| Formula | Space group | Case | Theory | Calculated smallest direct gap [eV] | experiment |
|---|---|---|---|---|---|
| calcium titanate | P4mm, no. 99 | lattice parameters set to PbTiO3 values | GW (G0W0 from PBEsol) | 5.036 | unstrained CaTiO3 (orthorhombic perovskite, Pnma): smallest direct gap = 3.5 eV (Gamma-Gamma, approximate) |